rutile tin dioxide, Sb_Sn defect, +1 charge state, 1 × 10²⁰ defects per cm³, excluding scattering by free carriers, isotropic average by r²SCAN + T-matrix and Boltzmann transport (remark: this method missed its lab check on dopants that give free carriers; the defect's scattering is probably a little low) → κL at 200 K 75.1 W/m·K, κL at 400 K 32.1 W/m·K, κL at 600 K 20.3 W/m·K